First-principles data

At the DFT (LDA) level, a bilayer of α-In2Se3 (fourfold side down) on α-In2Se3 (fourfold side up) in AcBbA AbBcA stacking (sites lettered from the bottom, anions in capitals) (remark: not checked against measurements; a layer's own planes slip at some shifts, so it may keep its form only by symmetry) shows a relative stacking energy ΔE (reference: AcBbA BcCaB) of 84.83 meV per unit cell and an interlayer gap Δz between the interfacial atomic planes of 3.752 Å.